According to optB86b-vdW, the (100) surface of CaBiO2I (I4mm) (6.0 Å film) has an electron affinity χ of 3.60 eV.
At the r2SCAN+SOC level, a (100) slab of ZrIrCu (#63) (4.2 Å thick) shows a calculated Eg of 0.00 eV.
At the PBEsol level, V2MoFe (#123) shows a density of states N(E) averaged over approximately EF ± 0.4 eV of 0.868 states/eV per atom.
At the SevenNet-0 (machine-learned potential) level, CaMgCo3O8 (Cm) shows a cell volume per atom of 10.8 Å³/atom.
At the PBEsol level, Ba2V3O9 (P21) shows a highest spin magnetic moment among all atomic sites of 0.713 μ_B.
At the PBEsol+DMFT level, a sulfur-on-oxygen substitution (S_O) (1-fold site) in BaTiV2O8 (#164) (1-in-24 replacement) shows a maximum dynamically screened moment of a d shell in the paramagnetic state of 0.000 μ_B and a max. d-shell μ_inst of 1.534 μ_B.
According to Hartree-Fock, Sc2CrH6 (#225) has a calculated widest band gap in the vicinity of the Fermi level of 8.044 eV and a calculated HOMO-LUMO energy gap ΔEHL of 8.044 eV.
According to PBEsol, neutral zinc on the scandium site (Zn_Sc) (8-fold site) in Sc4PtZn2Ga (#166) (32-atom supercell) has a density of states N(E) averaged over approximately EF ± 0.4 eV of 0.602 states/eV per atom.
At the r2SCAN level, a lead-on-germanium substitution (Pb_Ge) (site 3 of 3) in ordered Ge0.75Si0.25 (#51) (1-in-24 replacement) shows an energy of substitution of 1.05 eV.
At the r2SCAN level, a (100) slab of AgCuS (#62) (15.9 Å thick) shows an average nearest-neighbour interatomic distance of 2.324 Å, a z_max − z_min of the slab's atomic positions of 15.13 Å and a minimum distance between any two atoms of 2.234 Å.
At the PBEsol level, a (010) slab of RuSbAs (#14) (12.8 Å thick) shows an electron affinity χ of 4.78 eV.
According to PBEsol, a (101) slab of La4YGa5 (#123) (3.6 Å thick) has a vacuum work function of 3.21 eV.
According to PBEsol+SOC, As substituting for S in MgZn3S4 (P-43m) (1 in 16) has a net spin magnetization integrated over the cell of 0.982 μ_B, a highest spin magnetic moment among all atomic sites of 0.278 μ_B and a largest orbital moment magnitude on any atom of 0.002 μ_B.
At the HSE06 level, RaMnSbF (#129) (remark: not the ground state; doubtful: it includes the strain energy of another functional's geometry) shows a ΔHf of -1.83 eV/atom.
According to HSE06, Tl2PdClBr3 (#38) has a ΔHf of -0.87 eV/atom.
At the HSE06+D3(BJ) level, a sheet of BaRh2F12 (#2) (number of layers: 1) shows an ionization potential of 10.37 eV.